Calculated properties

compound & space group & functional & remark & median energy of the optical transitions [eV] \\
\hline
Cs2TiTeO6 & Fm-3m & r²SCAN & doubtful: two programs disagree under PBEsol & 5.324 \\
RbNaO & F-43m & r²SCAN & - & 6.512 \\